First-principles data

Bi2Te2S/ZrS3 van der Waals heterostructure | r2SCAN+rVV10 with HSE06 band edges | CBO (Bi2Te2S − ZrS3) -0.421 eV
PbFI/Bi2Te2Se van der Waals heterostructure | r2SCAN+rVV10 with HSE06 band edges | CBO (PbFI − Bi2Te2Se) 0.869 eV
BiTeBr/BiTeI van der Waals heterostructure | r2SCAN+rVV10 with HSE06 band edges | CBO (BiTeBr − BiTeI) -0.360 eV
CdI2/Bi2Te2S van der Waals heterostructure | r2SCAN+rVV10 with HSE06 band edges | CBO (CdI2 − Bi2Te2S) 1.455 eV
GaS on BiBrTe | r2SCAN+rVV10 with HSE06 band edges | CBO (GaS − BiBrTe) 1.097 eV
PbI2/BiOI van der Waals heterostructure | r2SCAN+rVV10 with HSE06 band edges | CBO (PbI2 − BiOI) 0.525 eV
Bi2Te2S on MoSi2N4 | r2SCAN+rVV10 with HSE06 band edges | CBO (Bi2Te2S − MoSi2N4) -1.403 eV
BiTeBr/MoTe2 van der Waals heterostructure | r2SCAN+rVV10 with HSE06 band edges (remark: unreliable, as it has next to no gap) | CBO (BiTeBr − MoTe2) -1.887 eV
Bi2Te2S/GeBi2Te4 van der Waals heterostructure | r2SCAN+rVV10 with HSE06 band edges | CBO (Bi2Te2S − GeBi2Te4) -0.215 eV
PbI2/SbI3 van der Waals heterostructure | r2SCAN+rVV10 with HSE06 band edges | CBO (PbI2 − SbI3) -0.295 eV
GeH/BiTeI van der Waals heterostructure | r2SCAN+rVV10 with HSE06 band edges (remark: unreliable, as it has next to no gap) | CBO (GeH − BiTeI) 2.155 eV
WSeTe/BiTeI van der Waals heterostructure | r2SCAN+rVV10 with HSE06 band edges (remark: unreliable, as it has next to no gap) | CBO (WSeTe − BiTeI) 2.095 eV
PtSe2/BiTeCl van der Waals heterostructure | r2SCAN+rVV10 with HSE06 band edges (remark: unreliable, as it has next to no gap) | CBO (PtSe2 − BiTeCl) 1.685 eV
InSe/BiITe van der Waals heterostructure | r2SCAN+rVV10 with HSE06 band edges | CBO (InSe − BiITe) 0.688 eV
GaSe/Bi2Se3 van der Waals heterostructure | r2SCAN+rVV10 with HSE06 band edges | CBO (GaSe − Bi2Se3) 2.096 eV
BiTeBr/BiI3 van der Waals heterostructure | r2SCAN+rVV10 with HSE06 band edges | CBO (BiTeBr − BiI3) -0.935 eV